DFT results

BiScNa₂Sb in P4/nmm, tetragonal, +0.8% isotropic strain within the (001) plane / DFT (PBEsol) / a 4.265 Å / c-axis length 16.86 Å / density ρ 4.566 g/cc / average distance from each atom to its closest neighbor 3.058 Å / shortest Bi nearest-neighbour distance 3.026 Å / longest Bi bond length in the first coordination shell 3.487 Å
GeSi5N8 in I-4, -0.8% biaxial strain in the (001) plane / DFT (PBE) / a 6.484 Å / c-axis length 6.641 Å / density ρ 3.868 g/cc / average distance from each atom to its closest neighbor 1.753 Å / shortest N nearest-neighbour distance 1.735 Å / longest N bond length in the first coordination shell 1.843 Å
zirconium pentatelluride, freestanding sheet / DFT (PBEsol) / a 3.975 Å / unit cell dimension b 13.64 Å / average distance from each atom to its closest neighbor 2.882 Å / out-of-plane distance between the outermost atoms 5.177 Å
CdZnBe₂O₄ in Pm, monoclinic, -1.5% uniaxial deformation along [100] / DFT (PBEsol) / a 4.639 Å / unit cell dimension b 2.937 Å / c-axis length 5.692 Å / density ρ 5.564 g/cc / average distance from each atom to its closest neighbor 1.745 Å / shortest Be nearest-neighbour distance 1.574 Å